DFT results

Crystal; Space group; Case; experiment; Functional; Result
YMoN2(111) slab; Pnma, orthorhombic; -; -; r2SCAN; E_vac − EF 3.44 eV
PbSb; P63/mmc, hexagonal; -; -; LDA; "mass density 9.08 g/cm3; formation energy with respect to competing phases 90 meV atom⁻¹; D(EF) 0.58 per eV per atom"
MgBeSiO4; R3, rhombohedral; -; -; HSE06; calculated direct band gap 6.97 eV
Ga8Te7Se5; Pm, monoclinic; -; -; r2SCAN; r2SCAN-calculated ε_inf 6.80
LiZr3TaN6; Ia-3, cubic; -; -; r2SCAN; formation energy -1.40 eV/atom
chromium orthoniobate (CrNbO4); C2/m, monoclinic; (40-1) surface; -; r2SCAN+U; surface energy σ 1.08 J m-2
Li2TiS3; R-3; -; -; HSE06; calculated band-gap energy 1.56 eV
K2Hf3O6(O2); P21/m, monoclinic; -; -; r2SCAN0; calculated band-gap energy 5.21 eV
BaIr2B2; Fddd, orthorhombic; -; -; r2SCAN; average volume per atom 16.1 Å3/atom
SnTa2MoS6; P6322, hexagonal; -; -; PBEsol; "mass density 6.36 g/cm3; formation energy with respect to competing phases -12 meV atom⁻¹"
PtSi2; Fm-3m, cubic; -; -; r2SCAN; ρ(300 K) for 8 nm × 8 nm wire from r2SCAN 38.5 micro-ohm cm
MgZnCl4; I41cd, tetragonal; -; -; r2SCAN; average volume per atom 27.6 Å3/atom
Pb5Bi4Ge2Te13; P-1, triclinic; -; -; r2SCAN+rVV10; average volume per atom 34.2 Å3/atom
orpiment (arsenious sulfide); -; -; formation enthalpy -22.156 kcal/mol (orpiment, 298 K); r2SCAN+rVV10; formation energy -0.17 eV/atom
CeCmO4; P21/m, monoclinic; -; -; r2SCAN; "maximum local magnetic moment 5.91 Bohr magnetons; saturation magnetization 0.93 T; abs((N_↑ − N_↓)/(N_↑ + N_↓)) at EF 100 %; energy by which FM order is favored over the best competing order 7 meV per magnetic atom"
Li2Ag4Te3(0001) slab; P-3m1, trigonal; -; -; r2SCAN+D4; valence band maximum below the vacuum level 4.68 eV